Relaxed structures from a DFT study of these cases:
- a Si vacancy with added 3 H near the interface of SiO2 on the polar faces of 4H-SiC
- a Si vacancy near the interface of SiO2 on the polar faces of 4H-SiC

They can include metastable forms and reference structures, such as a clean host or a free molecule. Learned potentials proposed many of the starting structures, and made any amorphous part.

A periodic cell (C91H11O63Si119, net moment 1 μB), relaxed in r2SCAN:
284
Lattice="11.0972 0 0 -0.4268 11.089 0 -0.8096 0.6209 25.9901" pbc="T T T"
C 4.061 4.63 0.497
C 4.931 1.629 0.636
C 3.174 7.62 0.625
C 7.96 1.035 0.724
C 1.885 2.375 0.746
C 0.971 5.295 0.717
C 6.159 6.857 0.693
C 8.275 9.021 0.691
C 2.317 10.553 0.746
C 10.85 0.105 0.751
C 10.012 3.046 0.773
C 7.032 3.883 0.767
C 9.182 6.06 0.805
C 0.182 8.282 0.792
C 5.303 9.809 0.771
Si 3.624 2.892 1.222
Si 2.753 5.847 1.162
Si 6.595 2.168 1.337
Si 5.738 5.124 1.286
Si 7.853 7.315 1.343
Si 4.879 8.079 1.326
Si 1.895 8.812 1.333
Si 7.032 10.315 1.259
Si 4.032 11.036 1.349
Si 1.458 0.654 1.366
Si 0.604 3.572 1.371
Si 8.736 4.31 1.38
Si -0.227 6.578 1.424
Si 9.982 9.493 1.366
Si 9.632 1.358 1.482
C 2.747 5.835 3.116
C 1.465 0.66 3.247
C 6.591 2.142 3.224
C 3.616 2.89 3.151
C 5.725 5.103 3.185
C 7.873 7.311 3.225
C 4.876 8.064 3.209
C 1.901 8.798 3.222
C 9.996 9.513 3.247
C 7.031 10.303 3.18
C 4.031 11.028 3.229
C 9.598 1.379 3.318
C 0.615 3.6 3.25
C 8.732 4.348 3.252
C -0.225 6.563 3.278
Si 3.18 1.17 3.845
Si 5.306 3.378 3.832
Si 2.336 4.116 3.81
Si 7.435 5.586 3.845
Si 4.445 6.332 3.813
Si 1.492 7.064 3.841
Si 6.589 8.563 3.828
Si 6.167 0.42 3.85
Si 0.206 1.887 3.909
Si 8.295 2.623 3.88
Si 10.442 4.835 3.881
Si 9.578 7.796 3.879
Si 3.602 9.299 3.855
Si 0.614 10.018 3.869
Si 8.722 10.742 3.887
C 6.164 0.407 5.744
C 3.177 1.163 5.749
C 5.307 3.371 5.733
C 2.337 4.114 5.722
C 7.437 5.586 5.737
C 4.448 6.333 5.718
C 1.487 7.064 5.737
C 6.585 8.556 5.728
C 3.6 9.295 5.75
C 0.195 1.887 5.784
C 8.291 2.621 5.761
C 10.438 4.84 5.761
C 9.579 7.798 5.762
C 0.613 10.021 5.764
C 8.718 10.745 5.769
Si 1.474 0.659 6.396
Si 9.573 1.385 6.378
Si 6.579 2.128 6.369
Si 3.606 2.883 6.377
Si 0.634 3.618 6.373
Si 8.723 4.351 6.365
Si 5.723 5.101 6.352
Si 2.755 5.832 6.37
Si -0.222 6.569 6.365
Si 7.859 7.318 6.357
Si 4.878 8.057 6.362
Si 1.898 8.79 6.379
Si 10.002 9.522 6.394
Si 7.01 10.268 6.388
Si 4.029 11.017 6.381
C 8.725 4.346 8.243
C 5.719 5.102 8.235
C -0.221 6.572 8.242
C 7.855 7.322 8.234
C 1.469 0.66 8.287
C 9.57 1.38 8.251
C 6.573 2.119 8.252
C 3.605 2.876 8.278
C 0.637 3.618 8.252
C 2.749 5.829 8.267
C 4.876 8.055 8.257
C 1.893 8.79 8.268
C 9.999 9.525 8.28
C 7.006 10.271 8.281
C 4.024 11.013 8.278
Si 10.034 3.093 8.847
Si 6.986 3.85 8.832
Si 9.155 6.102 8.826
Si 7.867 0.911 8.91
Si 4.874 1.644 8.933
Si 1.901 2.391 8.921
Si 4.025 4.6 8.911
Si 1.044 5.336 8.907
Si 6.156 6.822 8.881
Si 3.17 7.555 8.897
Si 0.186 8.291 8.901
Si 8.284 9.035 8.908
Si 5.299 9.778 8.912
Si 2.322 10.514 8.912
Si -0.674 11.254 8.909
C 10.047 3.077 10.708
C 6.977 3.843 10.683
C 9.154 6.103 10.676
C 7.869 0.918 10.818
C 1.899 2.396 10.829
C 4.028 4.6 10.82
C 1.041 5.329 10.82
C 6.153 6.821 10.778
C 3.16 7.554 10.792
C 0.175 8.284 10.795
C 8.276 9.031 10.81
C 5.295 9.78 10.814
C 2.315 10.514 10.803
C -0.68 11.257 10.804
C 4.87 1.643 10.863
Si 8.728 4.336 11.103
Si 1.459 0.662 11.414
Si 6.596 2.16 11.446
Si 5.761 5.086 11.385
Si -0.267 6.548 11.406
Si 7.869 7.277 11.396
Si 4.873 8.052 11.422
Si 1.878 8.79 11.42
Si 9.993 9.527 11.412
Si 7 10.279 11.44
Si 9.577 1.409 11.458
Si 3.591 2.892 11.499
Si 0.597 3.608 11.458
Si 2.754 5.834 11.452
Si 4.01 10.991 11.479
C 8.752 4.286 12.826
C 1.46 0.665 13.274
C 5.814 5.072 13.267
C -0.286 6.515 13.312
C 7.955 7.149 13.284
C 4.678 7.997 13.279
C 1.842 8.794 13.3
C 9.985 9.536 13.287
C 6.999 10.393 13.313
C 9.58 1.423 13.448
C 6.604 2.194 13.376
C 0.563 3.608 13.418
C 2.775 5.842 13.363
C 4.005 10.987 13.405
C 3.572 2.913 13.467
H 7.147 7.743 13.712
H 6.698 9.427 13.725
Si 7.648 5.367 13.798
Si 8.357 2.842 13.888
Si 10.195 4.766 13.859
Si 4.561 6.287 13.921
Si 1.417 7.061 13.906
Si 9.589 7.789 13.879
Si 0.587 10.037 13.899
Si 6.142 0.473 13.972
Si 3.145 1.141 13.969
Si 0.214 1.861 14.002
Si 5.336 3.415 13.957
Si 3.524 9.235 14.034
Si 8.704 10.754 13.957
Si 2.239 4.184 14.05
C 8.72 4.359 15.154
H 1.268 7.136 15.356
O 9.555 7.916 15.512
O 0.646 10.207 15.549
O 6.048 0.49 15.59
O 2.945 1.016 15.602
O 5.508 3.629 15.592
O 4.851 6.193 15.554
O 8.677 10.464 15.585
O 0.421 1.656 15.667
O 2.001 4.49 15.671
O 3.333 8.968 15.657
O 7.033 8.517 16.048
Si 1.52 0.539 16.236
H 8.696 4.4 16.24
H 6.736 7.647 16.336
Si 8.586 8.988 16.26
Si 5.199 4.918 16.517
Si 6.221 0.829 17.144
H 10.402 1.787 17.087
Si 2.416 5.152 17.101
O 2.5 6.768 17.099
Si 3.121 8.272 17.121
O 7.448 1.866 17.318
O 3.896 4.58 17.407
O 6.292 5.312 17.642
O 4.88 1.541 17.733
O 4.601 8.235 17.772
O 9.035 9.011 17.8
O 1.221 11.499 17.837
O 10.015 1.565 17.947
O 6.09 10.515 17.903
O 2.125 9.111 18.086
O 1.517 4.614 18.333
Si 8.614 2.198 18.39
O 8.745 3.819 18.54
Si 5.636 9.137 18.622
O 8.995 6.524 18.727
Si 8.497 8.05 18.985
O 6.879 8.168 18.987
Si 1.503 10.331 18.956
Si 4.563 2.26 19.153
Si 5.895 5.086 19.247
O 2.997 2.63 19.303
O 5.486 3.538 19.433
Si 8.721 5.122 19.504
Si 1.887 3.738 19.662
H 4.85 6.002 19.693
O 0.105 10.022 19.697
O 8.175 1.484 19.778
O 4.902 9.57 19.985
O 7.236 5.29 20.13
O 0.526 3.04 20.197
O 2.546 10.69 20.163
O 5.003 1.188 20.272
O 9.083 8.6 20.371
O 9.803 4.911 20.677
Si 4.099 10.787 20.66
O 2.44 4.691 20.881
Si -0.968 9.727 20.869
Si 8.684 1.199 21.281
Si -0.51 3.638 21.307
O 9.284 11.031 21.322
O 9.527 2.513 21.734
O 1.052 6.732 21.759
O -0.199 9.074 22.137
O 7.368 0.955 22.214
Si 1.658 5.283 22.179
O 4.541 10.694 22.215
O 0.424 4.247 22.506
Si 0.198 7.657 22.779
Si 5.64 11.542 23.068
O 9.964 6.812 23.203
O 2.543 5.544 23.508
O 5.234 1.587 23.831
O 8.836 4.46 24.088
O 1.142 7.901 24.076
O 4.086 3.7 24.21
O 9.768 2.03 24.309
O 5.09 5.983 24.309
O 3.939 8.175 24.265
O 6.677 8.247 24.269
O 2.387 10.105 24.324
O 8.713 10.371 24.324
O 6.169 10.658 24.3
O 0.002 11.238 24.323
O 2.628 1.571 24.352
Si 9.589 5.879 24.464
Si 3.682 5.181 24.604
Si 4.074 2.205 24.742
Si 5.326 7.508 24.816
Si 2.447 8.554 24.77
Si 7.319 9.669 24.828
Si 1.502 11.311 24.893
Si 9.634 11.623 24.878
Si 8.8 3.121 25.035
O 7.449 2.137 25.316
O -0.096 5.658 25.277
O 8.543 6.759 25.346
H 0.993 3.008 25.641
H 6.254 4.492 25.663
H -0.647 8.856 25.687
H 4.461 10.438 25.668

A periodic cell (C91H11O63Si119, net moment 1 μB), relaxed in r2SCAN:
284
Lattice="11.0972 0 0 -0.4268 11.089 0 -0.8096 0.6209 25.9901" pbc="T T T"
C 4.061 4.631 0.497
C 4.931 1.629 0.636
C 3.174 7.62 0.625
C 7.96 1.036 0.724
C 1.885 2.376 0.746
C 0.972 5.296 0.717
C 6.159 6.857 0.692
C 8.276 9.022 0.691
C 2.317 10.553 0.745
C 10.85 0.105 0.751
C 10.013 3.046 0.773
C 7.032 3.883 0.767
C 9.182 6.06 0.805
C 0.183 8.282 0.792
C 5.303 9.81 0.771
Si 3.624 2.893 1.223
Si 2.753 5.848 1.162
Si 6.595 2.169 1.337
Si 5.738 5.124 1.285
Si 7.854 7.315 1.343
Si 4.879 8.08 1.326
Si 1.895 8.812 1.333
Si 7.033 10.315 1.259
Si 4.033 11.036 1.35
Si 1.458 0.655 1.366
Si 0.605 3.573 1.371
Si 8.736 4.311 1.38
Si -0.226 6.579 1.424
Si 9.982 9.493 1.365
Si 9.632 1.359 1.482
C 2.748 5.835 3.116
C 1.466 0.66 3.247
C 6.591 2.143 3.224
C 3.617 2.891 3.151
C 5.726 5.104 3.185
C 7.873 7.312 3.225
C 4.876 8.065 3.209
C 1.902 8.798 3.222
C 9.997 9.513 3.247
C 7.031 10.304 3.18
C 4.032 11.028 3.229
C 9.599 1.38 3.318
C 0.616 3.601 3.25
C 8.733 4.348 3.252
C -0.224 6.564 3.278
Si 6.168 0.421 3.85
Si 3.181 1.171 3.845
Si 5.306 3.379 3.832
Si 2.337 4.117 3.81
Si 7.435 5.586 3.845
Si 4.446 6.333 3.814
Si 1.493 7.064 3.841
Si 6.589 8.563 3.828
Si 0.207 1.887 3.909
Si 8.295 2.624 3.879
Si 10.442 4.836 3.881
Si 9.579 7.796 3.879
Si 3.603 9.299 3.855
Si 0.615 10.019 3.869
Si 8.723 10.743 3.887
C 6.164 0.408 5.744
C 3.178 1.164 5.749
C 5.307 3.372 5.733
C 2.338 4.116 5.723
C 7.438 5.586 5.738
C 4.449 6.334 5.719
C 1.488 7.065 5.738
C 6.585 8.556 5.728
C 0.196 1.888 5.783
C 8.292 2.622 5.76
C 10.438 4.84 5.761
C 9.58 7.798 5.762
C 3.601 9.295 5.75
C 0.615 10.021 5.764
C 8.719 10.746 5.768
Si 1.475 0.66 6.396
Si 9.575 1.386 6.377
Si 6.58 2.129 6.368
Si 3.607 2.884 6.378
Si 0.635 3.619 6.373
Si 8.723 4.351 6.366
Si 5.724 5.103 6.353
Si 2.757 5.834 6.372
Si -0.221 6.569 6.365
Si 7.86 7.318 6.358
Si 4.878 8.058 6.363
Si 1.9 8.79 6.381
Si 10.004 9.523 6.393
Si 7.01 10.269 6.387
Si 4.03 11.018 6.381
C 9.573 1.382 8.249
C 8.726 4.347 8.243
C 5.72 5.104 8.238
C -0.219 6.572 8.242
C 7.856 7.322 8.235
C 1.471 0.661 8.287
C 6.573 2.121 8.251
C 3.606 2.878 8.278
C 0.638 3.619 8.252
C 2.751 5.831 8.269
C 4.877 8.056 8.259
C 1.895 8.79 8.271
C 10.002 9.526 8.278
C 7.007 10.272 8.28
C 4.025 11.014 8.278
Si 10.034 3.095 8.847
Si 6.986 3.851 8.834
Si 9.157 6.102 8.826
Si 7.868 0.914 8.903
Si 4.875 1.644 8.934
Si 1.903 2.392 8.921
Si 4.027 4.601 8.912
Si 1.046 5.336 8.907
Si 6.157 6.824 8.887
Si 3.173 7.556 8.905
Si 0.187 8.291 8.9
Si 8.287 9.036 8.903
Si 5.298 9.778 8.912
Si 2.323 10.514 8.912
Si -0.673 11.255 8.908
C 10.048 3.079 10.709
C 6.978 3.843 10.686
C 9.156 6.103 10.676
C 7.872 0.925 10.809
C 1.9 2.397 10.829
C 4.031 4.601 10.821
C 1.044 5.33 10.819
C 6.154 6.827 10.786
C 3.168 7.557 10.803
C 0.176 8.284 10.793
C 8.281 9.031 10.804
C 5.293 9.779 10.815
C 2.316 10.515 10.803
C -0.679 11.259 10.803
C 4.871 1.644 10.864
Si 8.728 4.337 11.106
Si 1.461 0.664 11.414
Si 6.596 2.159 11.449
Si 5.764 5.089 11.389
Si -0.264 6.546 11.405
Si 7.875 7.281 11.396
Si 4.87 8.056 11.442
Si 1.877 8.79 11.419
Si 9.996 9.529 11.409
Si 7.003 10.273 11.421
Si 9.579 1.41 11.459
Si 3.592 2.893 11.499
Si 0.598 3.609 11.458
Si 2.756 5.835 11.454
Si 4.011 10.992 11.48
C 8.748 4.293 12.83
C 1.462 0.666 13.273
C 5.812 5.081 13.271
C -0.274 6.509 13.31
C 7.983 7.163 13.279
C 4.775 8.048 13.338
C 1.833 8.791 13.297
C 9.993 9.535 13.285
C 7.039 10.501 13.258
C 9.585 1.429 13.448
C 6.602 2.189 13.381
C 0.566 3.611 13.417
C 2.782 5.846 13.364
C 3.995 10.978 13.406
C 3.572 2.915 13.467
H 7.242 7.821 13.722
H 5.71 8.45 13.738
Si 7.647 5.382 13.803
Si 8.355 2.845 13.892
Si 10.197 4.767 13.859
Si 4.55 6.304 13.919
Si 1.42 7.057 13.905
Si 9.612 7.785 13.876
Si 0.589 10.037 13.898
Si 6.127 0.451 13.983
Si 3.146 1.142 13.969
Si 0.22 1.864 14.003
Si 5.334 3.419 13.96
Si 2.242 4.19 14.048
Si 3.497 9.221 14.025
Si 8.719 10.747 13.96
C 8.721 4.366 15.157
H 1.27 7.136 15.354
O 9.561 7.914 15.509
O 0.645 10.21 15.548
O 6.041 0.471 15.599
O 2.946 1.018 15.603
O 5.504 3.631 15.595
O 4.84 6.194 15.555
O 8.676 10.458 15.584
O 0.424 1.658 15.667
O 2 4.491 15.669
O 3.316 8.961 15.653
O 7.031 8.511 16.031
Si 1.521 0.54 16.236
H 8.7 4.408 16.243
H 6.722 7.654 16.342
Si 8.583 8.979 16.253
Si 5.192 4.921 16.517
H 10.401 1.79 17.086
Si 2.41 5.15 17.102
O 2.491 6.766 17.105
Si 3.112 8.271 17.119
Si 6.218 0.821 17.15
O 7.446 1.859 17.315
O 3.891 4.58 17.411
O 6.285 5.314 17.643
O 4.879 1.537 17.735
O 4.596 8.236 17.765
O 9.024 9.003 17.795
O 1.22 11.499 17.838
O 10.014 1.565 17.944
O 6.09 10.511 17.914
O 2.122 9.112 18.088
O 1.51 4.608 18.332
Si 8.611 2.194 18.388
O 8.738 3.815 18.54
Si 5.628 9.132 18.625
O 8.99 6.52 18.726
Si 8.489 8.045 18.983
O 6.871 8.16 18.986
Si 1.498 10.331 18.957
Si 4.559 2.257 19.154
Si 5.889 5.084 19.248
O 2.993 2.626 19.303
O 5.482 3.535 19.433
Si 8.715 5.118 19.504
Si 1.883 3.733 19.661
H 4.845 6 19.696
O 0.098 10.021 19.693
O 8.173 1.479 19.776
O 4.889 9.561 19.986
O 7.23 5.287 20.131
O 0.522 3.036 20.198
O 2.538 10.689 20.167
O 4.999 1.182 20.272
O 9.076 8.598 20.368
O 9.798 4.907 20.676
Si 4.092 10.783 20.662
O 2.437 4.687 20.879
Si -0.973 9.724 20.866
Si 8.68 1.196 21.28
Si -0.514 3.635 21.307
O 9.28 11.027 21.322
O 9.523 2.509 21.734
O 1.051 6.73 21.758
O -0.201 9.071 22.132
O 7.364 0.952 22.212
Si 1.656 5.28 22.178
O 4.537 10.691 22.216
O 0.421 4.245 22.505
Si 0.197 7.656 22.777
Si 5.637 11.54 23.068
O 9.964 6.811 23.203
O 2.542 5.541 23.506
O 5.232 1.585 23.831
O 8.836 4.46 24.088
O 1.142 7.902 24.073
O 4.088 3.7 24.21
O 9.768 2.03 24.308
O 5.09 5.983 24.308
O 3.939 8.175 24.265
O 6.678 8.247 24.269
O 2.388 10.106 24.324
O 8.713 10.371 24.323
O 6.168 10.657 24.3
O 0.002 11.238 24.323
O 2.627 1.572 24.353
Si 9.589 5.879 24.464
Si 3.681 5.18 24.603
Si 4.074 2.205 24.743
Si 5.326 7.509 24.815
Si 2.447 8.555 24.769
Si 7.319 9.669 24.828
Si 1.502 11.312 24.893
Si 9.634 11.623 24.878
Si 8.8 3.121 25.035
O 7.449 2.138 25.315
O -0.096 5.659 25.277
O 8.544 6.76 25.346
H 0.993 3.008 25.641
H 6.254 4.493 25.662
H -0.647 8.857 25.687
H 4.461 10.44 25.669

A periodic cell (C91H11O63Si119, charge -1), relaxed in r2SCAN:
284
Lattice="11.0972 0 0 -0.4268 11.089 0 -0.8096 0.6209 25.9901" pbc="T T T"
C 4.061 4.631 0.499
C 4.933 1.629 0.637
C 3.174 7.621 0.628
C 7.961 1.037 0.727
C 1.885 2.376 0.748
C 0.972 5.296 0.72
C 6.159 6.858 0.695
C 8.275 9.023 0.692
C 2.318 10.554 0.748
C 10.85 0.106 0.754
C 10.013 3.047 0.776
C 7.032 3.884 0.769
C 9.182 6.061 0.807
C 0.183 8.283 0.794
C 5.304 9.81 0.773
Si 3.625 2.892 1.227
Si 2.753 5.848 1.168
Si 6.595 2.169 1.342
Si 5.738 5.124 1.291
Si 7.854 7.316 1.347
Si 4.879 8.08 1.331
Si 1.895 8.813 1.339
Si 7.033 10.316 1.265
Si 1.459 0.655 1.372
Si 0.605 3.573 1.377
Si 8.736 4.312 1.385
Si -0.226 6.579 1.429
Si 9.982 9.493 1.371
Si 4.034 11.037 1.355
Si 9.632 1.359 1.487
C 2.747 5.835 3.117
C 1.465 0.661 3.249
C 6.591 2.143 3.226
C 3.617 2.89 3.152
C 5.726 5.104 3.187
C 7.873 7.312 3.227
C 4.876 8.065 3.211
C 1.901 8.799 3.223
C 9.996 9.513 3.249
C 7.031 10.304 3.182
C 4.032 11.029 3.231
C 9.599 1.38 3.32
C 0.616 3.601 3.252
C 8.733 4.349 3.254
C -0.225 6.564 3.28
Si 5.306 3.379 3.838
Si 2.337 4.117 3.816
Si 4.445 6.334 3.821
Si 1.493 7.065 3.848
Si 6.589 8.564 3.835
Si 6.167 0.421 3.857
Si 3.181 1.171 3.852
Si 0.207 1.887 3.915
Si 8.295 2.624 3.886
Si 10.442 4.836 3.887
Si 7.435 5.587 3.852
Si 9.579 7.797 3.886
Si 3.603 9.3 3.862
Si 0.614 10.019 3.876
Si 8.723 10.743 3.894
C 6.164 0.408 5.746
C 5.307 3.372 5.734
C 2.337 4.115 5.723
C 7.437 5.587 5.739
C 4.448 6.334 5.719
C 1.488 7.065 5.738
C 6.585 8.557 5.73
C 3.177 1.164 5.751
C 0.195 1.888 5.786
C 8.292 2.622 5.762
C 10.438 4.841 5.762
C 9.579 7.799 5.764
C 3.601 9.296 5.751
C 0.613 10.022 5.766
C 8.718 10.746 5.771
Si 1.475 0.659 6.404
Si 9.574 1.385 6.386
Si 6.58 2.129 6.376
Si 3.606 2.884 6.385
Si 0.635 3.62 6.381
Si 8.723 4.352 6.372
Si 5.723 5.103 6.361
Si 2.756 5.834 6.38
Si -0.221 6.57 6.373
Si 7.859 7.319 6.367
Si 4.878 8.058 6.373
Si 1.899 8.791 6.389
Si 10.003 9.523 6.402
Si 7.009 10.268 6.398
Si 4.03 11.017 6.391
C 8.726 4.347 8.242
C 5.718 5.105 8.237
C -0.219 6.573 8.243
C 7.854 7.323 8.237
C 1.47 0.661 8.289
C 9.571 1.381 8.252
C 6.574 2.12 8.252
C 3.605 2.878 8.279
C 0.638 3.619 8.254
C 2.75 5.83 8.267
C 4.875 8.056 8.258
C 1.893 8.791 8.269
C 9.999 9.525 8.282
C 7.006 10.271 8.284
C 4.025 11.014 8.28
Si 6.985 3.852 8.838
Si 9.156 6.104 8.832
Si 7.866 0.911 8.917
Si 4.874 1.644 8.94
Si 1.902 2.391 8.928
Si 10.034 3.095 8.853
Si 4.025 4.602 8.92
Si 1.047 5.338 8.917
Si 6.152 6.826 8.899
Si 3.171 7.556 8.917
Si 0.188 8.293 8.91
Si 8.284 9.036 8.918
Si 5.297 9.774 8.931
Si 2.323 10.513 8.921
Si -0.673 11.254 8.916
C 10.049 3.077 10.708
C 6.978 3.845 10.683
C 9.156 6.104 10.675
C 7.87 0.92 10.817
C 1.899 2.396 10.831
C 4.028 4.603 10.822
C 1.043 5.33 10.822
C 6.152 6.825 10.783
C 3.168 7.557 10.791
C 0.176 8.286 10.796
C 8.276 9.033 10.813
C 5.295 9.779 10.819
C 2.316 10.514 10.804
C -0.679 11.257 10.806
C 4.871 1.646 10.861
Si 8.728 4.338 11.104
Si 1.463 0.66 11.42
Si 6.596 2.163 11.449
Si 5.762 5.095 11.394
Si -0.266 6.549 11.412
Si 7.866 7.276 11.403
Si 1.887 8.782 11.431
Si 9.993 9.525 11.419
Si 6.996 10.28 11.449
Si 9.577 1.409 11.463
Si 3.593 2.895 11.503
Si 0.599 3.61 11.464
Si 2.758 5.845 11.467
Si 4.876 8.054 11.513
Si 4.016 10.989 11.485
C 8.753 4.286 12.826
C 1.461 0.662 13.277
C 5.81 5.083 13.267
C -0.285 6.515 13.314
C 7.964 7.152 13.284
C 4.805 8.035 13.322
C 1.847 8.795 13.304
C 9.987 9.538 13.292
C 7.01 10.402 13.316
C 9.582 1.425 13.447
C 6.602 2.199 13.374
C 0.562 3.605 13.42
C 2.774 5.833 13.372
C 4.008 10.982 13.397
C 3.572 2.91 13.465
H 7.118 7.733 13.662
H 6.656 9.433 13.688
Si 7.643 5.373 13.789
Si 8.354 2.844 13.885
Si 5.333 3.428 13.949
Si 10.195 4.768 13.857
Si 4.572 6.365 13.897
Si 1.425 7.061 13.902
Si 9.586 7.789 13.877
Si 0.599 10.025 13.898
Si 6.141 0.469 13.961
Si 3.155 1.131 13.963
Si 0.216 1.859 14
Si 2.243 4.189 14.045
Si 3.583 9.172 13.996
Si 8.705 10.755 13.957
C 8.718 4.361 15.15
H 1.26 7.132 15.351
O 9.539 7.915 15.514
O 6.05 0.5 15.585
O 2.949 1.018 15.6
O 5.503 3.625 15.589
O 4.847 6.195 15.551
O 3.327 8.954 15.641
O 0.647 10.204 15.552
O 8.698 10.481 15.593
O 0.421 1.652 15.669
O 2.002 4.475 15.675
O 7.026 8.57 16.09
Si 1.526 0.535 16.226
H 8.693 4.402 16.236
H 6.716 7.663 16.157
Si 8.589 9.002 16.257
Si 5.195 4.923 16.5
Si 6.217 0.836 17.134
H 10.399 1.761 17.073
Si 2.423 5.15 17.093
O 2.499 6.763 17.108
Si 3.126 8.268 17.095
O 7.444 1.874 17.322
O 3.902 4.579 17.413
O 6.294 5.296 17.634
O 4.88 1.55 17.732
O 4.6 8.234 17.77
O 9.049 9.021 17.799
O 1.226 11.499 17.833
O 10.017 1.567 17.942
O 6.085 10.53 17.908
O 2.133 9.107 18.078
O 1.522 4.614 18.333
Si 8.617 2.2 18.383
O 8.752 3.819 18.545
Si 5.642 9.137 18.603
O 9 6.528 18.726
Si 1.513 10.327 18.941
Si 8.501 8.057 18.973
O 6.887 8.178 18.994
Si 4.564 2.264 19.151
Si 5.891 5.087 19.232
O 2.996 2.625 19.315
O 5.479 3.543 19.45
Si 8.716 5.127 19.499
Si 1.889 3.739 19.657
H 4.852 6.01 19.68
O 0.118 10.022 19.698
O 8.182 1.488 19.777
O 4.914 9.567 19.978
O 7.231 5.293 20.122
O 0.524 3.047 20.198
O 2.554 10.687 20.154
O 5.008 1.188 20.269
O 9.093 8.598 20.366
Si 4.107 10.783 20.645
O 9.793 4.914 20.682
O 2.439 4.689 20.884
Si -0.961 9.726 20.86
Si 8.69 1.198 21.276
Si -0.514 3.643 21.303
O 9.29 11.03 21.319
O 9.531 2.511 21.738
O 1.054 6.733 21.763
O -0.198 9.076 22.137
O 7.373 0.954 22.213
Si 1.657 5.281 22.179
O 4.545 10.693 22.207
O 0.419 4.25 22.507
Si 0.199 7.66 22.778
Si 5.641 11.541 23.06
O 9.965 6.815 23.207
O 2.541 5.539 23.51
O 5.234 1.584 23.829
O 8.837 4.461 24.091
O 1.142 7.904 24.077
O 4.091 3.7 24.214
O 9.769 2.032 24.313
O 5.089 5.985 24.311
O 3.939 8.176 24.268
O 6.676 8.248 24.273
O 2.387 10.107 24.327
O 8.713 10.373 24.327
O 6.169 10.659 24.296
O 0.003 11.24 24.326
O 2.63 1.572 24.355
Si 9.591 5.88 24.466
Si 3.681 5.18 24.608
Si 4.078 2.204 24.744
Si 5.325 7.509 24.82
Si 2.447 8.556 24.774
Si 7.318 9.671 24.831
Si 1.503 11.313 24.898
Si 9.635 11.624 24.882
Si 8.801 3.122 25.04
O 7.449 2.14 25.317
O -0.095 5.659 25.28
O 8.544 6.76 25.347
H 0.993 3.008 25.643
H 6.254 4.493 25.665
H -0.647 8.857 25.689
H 4.463 10.44 25.67
